Computed values

At the rev-vdW-DF2 level, a 2D sheet of HgSe (space group Pnma) (2 layers thick) shows a hole conductivity effective mass (directional harmonic mean) of 0.193 m0.
At the r2SCAN+D3(BJ)+SOC level, Pt8Sn (110) (space group I4/mmm) (11.8 Å thin film) shows a calculated band-gap energy of 0.00 eV.
According to PET-OMat-S (machine-learned potential), a substitutional Al impurity at the Si site in Ni6SiS2 (space group I4mm) (1 of 4 replaced) has a substitution energy of -0.18 eV.
According to r2SCAN meta-GGA, the (100) surface of Y4Ru3Ni (space group I4/mmm) (7.1 Å film) has an electron work function of 3.79 eV.
According to DFT (PBEsol), Ag substituting for Ti in TiO2-II (space group Pbcn) (1 in 8) has a substitution energy of 10.87 eV.
At the HSE06 hybrid DFT level, a substitutional Hf impurity at the Ti site in gamma TiAl (1 of 16 replaced) shows a substitution energy of 0.26 eV.
According to rev-vdW-DF2, Zr4TaN4 (001) (space group I4/m) (4.6 Å thin film) (remark: doubtful: it includes the strain energy of another functional's geometry) has an E_surf of 1.89 J/m².
At the DFT (PBEsol) level, YCo2Ge2 (space group P4/nmm) (remark: without LO-TO splitting) shows a highest-frequency Γ mode without LO–TO splitting of 295 cm⁻¹.